When TaCr2 in Fd-3m is calculated with r²SCAN, the DOS within ~0.4 eV of EF is 0.952 states/eV per atom.

When a neutral O vacancy (site 2 of 3) in NaSrTa2O6 in Cmmm (30-atom cell, from the pure elements) is calculated with r²SCAN, the defect formation enthalpy ΔHf is 6.92 eV.

When Mo2WSSe5 in Cm is calculated with r2SCAN+D3(BJ) (remark: doubtful), the electron band mass is 0.62 m_e.

When a (001) slab of PtFe2 in I4_1/amd (5.6 Å slab) is calculated with r²SCAN, the surface energy per unit area is 2.00 J/m^2.

We ran HSE on BiYLa3Sb3 in Amm2 (remark: doubtful: it includes the strain energy of another functional's geometry) and found that its formation energy per atom is -1.43 eV per atom.

We ran HISS on Au incorporated on the Ni sublattice in L12 Ni3Ge (with 8.33% gold) and found that its DOS within ~0.4 eV of EF is 0.209 states/eV per atom.

We ran GGA-PBEsol on a (110) slab of AcSCl in F-43m (12.3 Å slab) and found that its EA is 1.81 eV.

We ran HSEsol on Ca substituting for Mg (next to 8 Pt and 4 Zn) in Mg3Pt4Zn in C2/m (1 in 12) and found that its DOS within ~0.4 eV of EF is 0.199 states/eV per atom.